First-principles data

| Compound | Space group | System | Functional | Result | expt. |
|---|---|---|---|---|---|
| CdIn2SnP4 | I-42m | temperature: 300 | DFT-r2SCAN | lattice thermal conductivity in its best direction at 300 K by the Boltzmann equation in r2SCAN 27.48 W/(m K); mean lattice thermal conductivity with one isotope of each element at 300 K by the Boltzmann equation in r2SCAN 28.43 W/(m K); share of the heat-carrying phonons' scattering that is by four-phonon collisions at 300 K by the Boltzmann equation in r2SCAN 18.4 %; free path beyond which half of the heat is carried at 300 K by the Boltzmann equation in r2SCAN 468.8 nm; lattice thermal conductivity along a at 300 K by the Boltzmann equation in r2SCAN 27.27 W/(m K); lattice thermal conductivity along b at 300 K by the Boltzmann equation in r2SCAN 27.27 W/(m K) | - |
| Ag2SiTe3 | Cmc21 | temperature: 300 | r2SCAN+rVV10 | lattice thermal conductivity in its best direction at 300 K by the Boltzmann equation in r2SCAN 0.59 W/(m K); mean lattice thermal conductivity with one isotope of each element at 300 K by the Boltzmann equation in r2SCAN 0.58 W/(m K); share of the heat-carrying phonons' scattering that is by four-phonon collisions at 300 K by the Boltzmann equation in r2SCAN 26.9 %; free path beyond which half of the heat is carried at 300 K by the Boltzmann equation in r2SCAN 29.8 nm; lattice thermal conductivity along a at 300 K by the Boltzmann equation in r2SCAN 0.55 W/(m K); lattice thermal conductivity along b at 300 K by the Boltzmann equation in r2SCAN 0.58 W/(m K) | - |
| Al2WO6 | P42/mnm | temperature: 300 | DFT-r2SCAN | lattice thermal conductivity in its best direction at 300 K by the Boltzmann equation in r2SCAN 14.71 W/(m K); mean lattice thermal conductivity with one isotope of each element at 300 K by the Boltzmann equation in r2SCAN 14.23 W/(m K); share of the heat-carrying phonons' scattering that is by four-phonon collisions at 300 K by the Boltzmann equation in r2SCAN 3.1 %; free path beyond which half of the heat is carried at 300 K by the Boltzmann equation in r2SCAN 60.0 nm; lattice thermal conductivity along a at 300 K by the Boltzmann equation in r2SCAN 14.71 W/(m K); lattice thermal conductivity along b at 300 K by the Boltzmann equation in r2SCAN 14.71 W/(m K) | - |
| MgZr(BO3)2 | R-3 | temperature: 300 | DFT-r2SCAN | lattice thermal conductivity in its best direction at 300 K by the Boltzmann equation in r2SCAN 9.72 W/(m K); mean lattice thermal conductivity with one isotope of each element at 300 K by the Boltzmann equation in r2SCAN 9.32 W/(m K); share of the heat-carrying phonons' scattering that is by four-phonon collisions at 300 K by the Boltzmann equation in r2SCAN 4.0 %; free path beyond which half of the heat is carried at 300 K by the Boltzmann equation in r2SCAN 30.1 nm; lattice thermal conductivity along a at 300 K by the Boltzmann equation in r2SCAN 9.72 W/(m K); lattice thermal conductivity along b at 300 K by the Boltzmann equation in r2SCAN 9.72 W/(m K) | - |
| CsNaSn2Sb2 | P3m1 | temperature: 300 | r2SCAN+rVV10 | lattice thermal conductivity in its best direction at 300 K by the Boltzmann equation in r2SCAN 1.05 W/(m K); mean lattice thermal conductivity with one isotope of each element at 300 K by the Boltzmann equation in r2SCAN 0.92 W/(m K); share of the heat-carrying phonons' scattering that is by four-phonon collisions at 300 K by the Boltzmann equation in r2SCAN 14.9 %; free path beyond which half of the heat is carried at 300 K by the Boltzmann equation in r2SCAN 11.6 nm; lattice thermal conductivity along a at 300 K by the Boltzmann equation in r2SCAN 1.05 W/(m K); lattice thermal conductivity along b at 300 K by the Boltzmann equation in r2SCAN 1.05 W/(m K) | - |
| NaTi3W2Fe2Co3As6 | P3m1 | temperature: 300 | DFT-r2SCAN | lattice thermal conductivity in its best direction at 300 K by the Boltzmann equation in r2SCAN 11.56 W/(m K); mean lattice thermal conductivity with one isotope of each element at 300 K by the Boltzmann equation in r2SCAN 8.10 W/(m K); share of the heat-carrying phonons' scattering that is by four-phonon collisions at 300 K by the Boltzmann equation in r2SCAN 6.0 %; free path beyond which half of the heat is carried at 300 K by the Boltzmann equation in r2SCAN 30.5 nm; lattice thermal conductivity along a at 300 K by the Boltzmann equation in r2SCAN 11.56 W/(m K); lattice thermal conductivity along b at 300 K by the Boltzmann equation in r2SCAN 11.56 W/(m K) | - |
| Be2PoTe | R3m | temperature: 300 | r2SCAN+rVV10 | lattice thermal conductivity in its best direction at 300 K by the Boltzmann equation in r2SCAN 48.94 W/(m K); mean lattice thermal conductivity with one isotope of each element at 300 K by the Boltzmann equation in r2SCAN 54.04 W/(m K); share of the heat-carrying phonons' scattering that is by four-phonon collisions at 300 K by the Boltzmann equation in r2SCAN 9.6 %; free path beyond which half of the heat is carried at 300 K by the Boltzmann equation in r2SCAN 138.5 nm; lattice thermal conductivity along a at 300 K by the Boltzmann equation in r2SCAN 48.94 W/(m K); lattice thermal conductivity along b at 300 K by the Boltzmann equation in r2SCAN 48.94 W/(m K) | - |
| MgSn(PO4)2 | C2/m | - | DFT-r2SCAN | lattice thermal conductivity in its best direction at 300 K by the Boltzmann equation in r2SCAN 10.58 W/(m K) | - |
| BaSrSn | F-43m | temperature: 300 | DFT-r2SCAN | lattice thermal conductivity in its best direction at 300 K by the Boltzmann equation in r2SCAN 2.15 W/(m K); mean lattice thermal conductivity with one isotope of each element at 300 K by the Boltzmann equation in r2SCAN 2.17 W/(m K); share of the heat-carrying phonons' scattering that is by four-phonon collisions at 300 K by the Boltzmann equation in r2SCAN 8.0 %; free path beyond which half of the heat is carried at 300 K by the Boltzmann equation in r2SCAN 25.0 nm; lattice thermal conductivity along a at 300 K by the Boltzmann equation in r2SCAN 2.15 W/(m K); lattice thermal conductivity along b at 300 K by the Boltzmann equation in r2SCAN 2.15 W/(m K) | - |
| NaAlSn4Ge | P1 | temperature: 300 | r2SCAN+rVV10 | lattice thermal conductivity in its best direction at 300 K by the Boltzmann equation in r2SCAN 2.44 W/(m K); mean lattice thermal conductivity with one isotope of each element at 300 K by the Boltzmann equation in r2SCAN 2.20 W/(m K); share of the heat-carrying phonons' scattering that is by four-phonon collisions at 300 K by the Boltzmann equation in r2SCAN 13.2 %; free path beyond which half of the heat is carried at 300 K by the Boltzmann equation in r2SCAN 92.3 nm; lattice thermal conductivity along a at 300 K by the Boltzmann equation in r2SCAN 1.95 W/(m K); lattice thermal conductivity along b at 300 K by the Boltzmann equation in r2SCAN 2.41 W/(m K) | - |
| AlF3 | Im-3 | temperature: 300, grain: 1 | DFT-r2SCAN | lattice thermal conductivity in its best direction at 300 K by the Boltzmann equation in r2SCAN 15.13 W/(m K); mean lattice thermal conductivity with one isotope of each element at 300 K by the Boltzmann equation in r2SCAN 15.13 W/(m K); share of the heat-carrying phonons' scattering that is by four-phonon collisions at 300 K by the Boltzmann equation in r2SCAN 6.4 %; free path beyond which half of the heat is carried at 300 K by the Boltzmann equation in r2SCAN 9.3 nm; lattice thermal conductivity along a at 300 K by the Boltzmann equation in r2SCAN 15.13 W/(m K); lattice thermal conductivity along b at 300 K by the Boltzmann equation in r2SCAN 15.13 W/(m K) | AlF3 (phase not stated): thermal conductivity 0.31 W/(m K) (cross-plane, 0.194-0.544 um film on sapphire) |
| Y3O4Br | Cmcm | temperature: 300 | DFT-r2SCAN | lattice thermal conductivity in its best direction at 300 K by the Boltzmann equation in r2SCAN 7.49 W/(m K); mean lattice thermal conductivity with one isotope of each element at 300 K by the Boltzmann equation in r2SCAN 5.94 W/(m K); share of the heat-carrying phonons' scattering that is by four-phonon collisions at 300 K by the Boltzmann equation in r2SCAN 6.0 %; free path beyond which half of the heat is carried at 300 K by the Boltzmann equation in r2SCAN 34.4 nm; lattice thermal conductivity along a at 300 K by the Boltzmann equation in r2SCAN 7.49 W/(m K); lattice thermal conductivity along b at 300 K by the Boltzmann equation in r2SCAN 5.07 W/(m K) | - |